According to LC-ωPBE-D3(BJ)/SMD//B3LYP-D4, the wet-etch step in which aqueous HF cleaves the Si-Si bond of the Si(GeH3)(SiH3)(OH)-SiH3 cluster representing SiGe (3 extra explicit H2O, [etchant] = 1 M, associative pathway) (remark: this method missed its lab check) has a Gibbs free energy of the reactant complex relative to the separated reactants at 25 °C of 19.0 kJ/mol, a free energy of activation from the separated reactants to the first transition state at 25 °C (Si–F bond formation with 2 hydrogen transfers) of 60.6 kJ/mol, a Gibbs energy of the addition intermediate at 25 °C measured from the isolated reactants of 58.1 kJ/mol, a ΔG(TS2) vs. separated reactants (Si–Si cleavage, 2 H transfers, 25 °C) of 107.8 kJ/mol and a Gibbs energy ΔG of the post-reactive complex relative to the reactants at infinite separation (25 °C) of -72.9 kJ/mol.